Computed values

| formula | space group | system | functional | remark | result |
|---|---|---|---|---|---|
| monoclinic HfO2 | P21/c | N on O's site next to Nb on Hf's site, charge -1, spin 1/2, on the O site with 4 Hf at a mean 2.20 Å, about C1 symmetry, nucleus: Nb with 6 O at 2.05 to 2.26 Å and 1 N at 2.12 Å, part of the defect and with the most spin | r²SCAN on HSE06 geometries | transition-metal guests' couplings missed their lab check; the orbital term is left out, and may be large; in a test radical the isotropic part was over 25% off the all-electron value | axial part (A∥ − A_iso)/2 of the niobium-93 hyperfine tensor -88.9 MHz |
| the reaction CH3NH2* → CH3* + NH2* on Pt(111) | - | - | RPBE//rev-vdW-DF2 | not checked against measurements | reaction energy with each species adsorbed separately 0.55 eV |